Formula, Symmetry, Case, Functional, Remark, Result
ordered Ga0.5Al0.5As, "R3m, #160", -, HSE12s, -, average volume per atom 22.9 Å³ per atom
Pt3In4, R-3m, -, PBEsol, without LO-TO splitting, maximum zone-center phonon frequency (no LO-TO splitting) 168 cm^-1
Sr2IrCd, Cm, -, PBEsol, -, DOS near EF (about ±0.4 eV) 0.617 states/eV per atom; largest normal-mode wavenumber at the simulation cell's Brillouin-zone center 182.2 cm^-1
Pt3Ag2Cu, "P-3m1, #164", -2% uniaxial strain along [11-20], EAM (force field), without LO-TO splitting, maximum zone-center phonon frequency (no LO-TO splitting) 234 cm^-1
Al2PAs, Pmc21, -, PBEsol, -, minimum optical phonon frequency ω_min at the Γ point (imaginary modes negative) 70.51 cm^-1; mean κ_lat (T = 300 K) 37.39 W/m·K; lattice thermal conductivity (κxx + κyy + κzz)/3 at 300 K with one isotope per element 37.39 W/m·K
SO2, "Ama2, #40", -, r2SCANh, -, theoretical direct band gap 6.010 eV
ordered ScSe0.5Te0.5, "R-3m, #166", -, SOGGA, -, DOS near EF (about ±0.2 eV) 0.546 states/eV per atom; mean Fermi velocity ⟨vF⟩ 3.461 10⁵ m/s
Cs2MoOF5, "I4mm, #107", -2.4% biaxial strain in the (001) plane, HSE06, -, cell parameter a 6.431 Å; unit cell dimension c 9.486 Å; ρ 4.003 g/cm3; avg. NN distance rNN 2.177 Å; shortest Mo nearest-neighbour distance 1.689 Å; longest Mo bond length in the first coordination shell 1.689 Å
Na2ScInCl6, "R3, #146", -, PBEsol, without LO-TO splitting, maximum zone-center phonon frequency (no LO-TO splitting) 277 cm^-1
Hf4AuGeC2, "P-6m2, #187", -, r²SCAN, -, average volume per atom 16.1 Å³ per atom
YTiAu2Ge2, P3m1, -, PBEsol+SOC, -, magnetic moment 0.16 μB per atom
SnGeSi4, "Imm2, #44", -, r²SCAN, -, formation energy 0.10 eV per atom
Fe2BiSbO8, "Immm, #71", +2.4% uniaxial strain along [100], PBEsol, -, "maximum atom-resolved spin moment 1.809 μ_B; ΔE vs. the undeformed cell 4.606 meV atom⁻¹; σ (uniaxial, tension positive) 5.477 GPa"
MgAgSn, P63/mmc, -, PBEsol, -, ρ 6.658 g/cm3; avg. NN distance rNN 2.892 Å; cell parameter a 4.809 Å; unit cell dimension c 6.249 Å; ⟨d⟩ from the Mg site to its 12 NNs 3.176 Å
B4P2AsSb, "P-4m2, #115", -1.5% uniaxial strain along [001], TM, -, "ΔE vs. the undeformed cell 2.377 meV atom⁻¹; σ (uniaxial, tension positive) -3.710 GPa"
Ag2HOCl, "P4mm, #99", -, optB88-vdW, without LO-TO splitting, maximum zone-center phonon frequency (no LO-TO splitting) 3453 cm^-1
Ru2CuAl3, "P3m1, #156", on the lattice of Ag2CuAl3, r²SCAN, doubtful, "bulk resistivity × MFP, c direction 83.29 10⁻¹⁶ Ω m²"
Pb3SnTe4, "R-3m, #166", -, HSE06, -, formation energy -0.42 eV per atom
Heusler TiCo2Al, "Fm-3m, #225", "+3.6% biaxial strain in the (001) plane, other dimensions held", BLYP, -, theoretical energy gap 0.00 eV
BaAu2SnS4, "I222, #23", -, PBEsol, -, average volume per atom 25.4 Å³ per atom
RhCd2, "P4/mmm, #123", -, HSE03, -, bulk modulus B 93 GPa
LiBaN, "P42/mmc, #131", -, PBEsol, -, bulk modulus B 48 GPa
TiRuC, "Pmn21, #31", -, HSE12+SOC, -, theoretical energy gap 0.00 eV
AgGaSe2O8, "C2/m, #12", -, TASK, -, CBM effective mass 0.50 m0